Computed values

crystal; symmetry; system; method; remark; result
amorphous In-Ga-Zn oxide (In:Ga:Zn = 5:1:3); -; "In atom (bonded to 5 O; 3.86 Å from the defect) at an O vacancy holding one H (charge +1; as H on metal; the missing O was bonded to 3 In and 1 Zn; nearest metals Zn at 1.8 Å, In at 2.2 Å, In at 2.3 Å, In at 2.5 Å and In at 3.6 Å)"; DFT (r2SCAN); "not checked against measurements; a learned potential made the glass; without the cell's charged background, about 0.2 eV higher per unit of positive charge; with the core hole its sign may differ"; "initial-state In 1s core-level binding energy shift relative to the In average in the defect-free film 0.07 eV; initial-state In 1s core-level shift (CLS) from the same atom's binding energy in the pristine structure 0.01 eV"
CH adsorbed on Si-terminated CoSi2(111) precovered with 8.1 O per nm²; -; 1.12 nm² cell; r2SCAN+rVV10//rev-vdW-DF2; "the same calculation in rev-vdW-DF2 missed its lab check on clean surfaces; the surface itself rearranges; the layer rearranges into a lower form than its reference; an adsorbed state may be short-lived; the layer has a lower arrangement that the search missed; the search may have missed a lower arrangement of the layer; may include a further rebuilding of the surface"; "ΔEf [CH4(g)/H2(g) reference] 1.53 eV; shift in adsorption energy vs. the clean surface (positive if weaker) -0.37 eV"
the aqueous cleavage of the Ge-H bond of GeH(SiH3)F-H (a cluster model of SiGe) by OH⁻; -; 3 further explicit waters, etchant at 1 mol/L, associative path; r2SCAN-D4/SMD//B3LYP-D4; this method missed its lab check; "complexation free energy at 25 °C (reactant complex minus separated reactants) 29.2 kJ mol⁻¹; relative free energy ΔG of the adduct IM1 at 25 °C (separated reactants taken as zero) -8.3 kJ mol⁻¹; ΔG(separated reactants → Int2) at 25 °C, with the bond cleaved and a new substituent on the central atom 78.6 kJ mol⁻¹; ΔG of the product complex vs. separated reactants (25 °C) -26.3 kJ mol⁻¹"
clean rutile SnO2(110) surface after O → 2 Cl exchange at 3.1 O sites per nm²; -; A = 1.29 nm² per surface cell; r2SCAN+rVV10; sensitive to the slab's thickness; "pre-modification mean Bader charge of surface Sn that becomes bonded to 1 added Cl 2.55 e; mean Bader charge of surface Sn bonded to 1 added Cl, after modification 2.52 e; average initial length of the Sn–O back bonds left unbroken by the modification, for surface Sn atoms that bond to 1 added Cl 2.070 Å; mean d(Sn–O) of intact back bonds, post-modification, surface Sn with 1 added Cl 2.072 Å"
bare Ru(0001); -; inhibitor layer of phenol (bound by phenol → C6H5O* + ½ H2), 1.57 nm² cell; r2SCAN+rVV10; this method missed its lab check on layers' densities and losses; "stepwise reaction energy per added molecule for a coverage increase from 0 to 0.6 molecules/nm² -3.11 eV; stepwise reaction energy per added molecule for a coverage increase from 0.6 to 1.3 molecules/nm² -3.12 eV; stepwise reaction energy per added molecule for a coverage increase from 1.3 to 1.9 molecules/nm² -3.10 eV; stepwise reaction energy per added molecule for a coverage increase from 1.9 to 2.5 molecules/nm² -2.05 eV; stepwise reaction energy per added molecule for a coverage increase from 2.5 to 3.2 molecules/nm² 0.26 eV"
S_Si substitutional defect at the (111) twin boundary of MnP-type NiSi; -; 0.88 solute atoms/nm²; PBEsol + Landauer transport; "the same calculation in r2SCAN missed its lab check on pure metals' clean boundaries; may not be converged"; "impurity-induced excess boundary resistance (resistance × area) 0.020 fΩ m²; area-normalized resistance 1.49 fΩ m²; mean electron reflectance 48.1 %; area-normalized Landauer conductance 0.3225 ×10¹⁵ S/m²"
sodium thallide; No. 194; r2SCAN-optimized geometry; hybrid DFT (HSE06); -; "ρ₀λ product along a (constant mean free path approximation) 38.8 ×10⁻¹⁶ Ω m²; ρλ along the c axis at constant λ 253 ×10⁻¹⁶ Ω m²; ρ·λ (constant-MFP model, with ρ taken as 3/Tr σ) 54.1 ×10⁻¹⁶ Ω m²"
Si(100)-(2×1) with two H per dimer, one on each dimer atom; -; reaction Mo(C6H6)2 → Mo(C6H6)* + C6H6, in-plane cell area 1.18 nm², pressure of the gas 10 Pa; transition-state theory on rev-vdW-DF2//r2SCAN+rVV10; "not checked against measurements; other bonds change too"; "kB T² d ln k_des/dT for the gaseous product at 250 °C 0.25 eV; log10 k in s⁻¹ for the product desorption step at 250 °C 12.7"
MoS2 (monolayer); -; one impact of a neutral 5 eV Cl atom, incident along the normal, on a line that passes 1.44 Å from S at the top and 1.89 Å from S at the top, slab at 0 K; r2SCAN molecular dynamics; "not checked against measurements; one trajectory, not a mean"; "Cl kinetic energy after reflection 1.50 eV; E_f/Ei of the scattered Cl 30.1 %; off-normal exit angle of the reflected Cl projectile 14 °; deflection angle of the reflected Cl from its incoming direction 166 °"
alpha-quartz silicon dioxide; -; fluorine at the oxygen position paired with tin at the silicon position, charge 0, spin 1/2, about C1 symmetry, nucleus: O with 1 Si at 1.59 Å and 1 Sn at 1.93 Å, 1.93 Å from the atom with the most spin; hybrid DFT (HSE06); -; "principal component of A(¹⁷O) with the smallest absolute value -63.2 MHz; intermediate-magnitude principal value of the ¹⁷O hyperfine tensor -63.5 MHz; oxygen-17 hyperfine interaction tensor eigenvalue farthest from zero -117 MHz; A_iso^core(¹⁷O) 13.3 MHz"
etch reaction of GeH2(GeH3)-GeH3 with N(CH3)4⁺/OH⁻ (germanium cluster model, Ge-Ge bond breaking, aqueous); -; 3 extra explicit H2O, [preassociated etchant] = 1 M, direct route, no adduct; ωB97M-V/SMD//B3LYP-D4; "this method missed its lab check; ωB97M-V's barriers for Ge and SiGe are far above those from measured etch rates"; "gas-phase ΔEel part of the activation Gibbs energy at 25 °C 2.4 kJ mol⁻¹; continuum solvation component of the Gibbs free energy barrier at 25 °C 52.6 kJ mol⁻¹; zero-point energy contribution to the Gibbs free energy of activation at 25 °C -6.4 kJ mol⁻¹; thermal enthalpy part of the Gibbs energy barrier at 25 °C 1.0 kJ mol⁻¹; entropy term (-TΔS) of the free energy barrier at 25 °C 50.9 kJ mol⁻¹"
wurtzite cadmium selenide; No. 186; arsenic at the cadmium position; hybrid DFT (HSE06); "spin-orbit coupling matters here, and is left out; a charge may not be stable"; "ε(+/2+) − Ev 0.10 eV; Ec − ε(+/2+) 1.49 eV"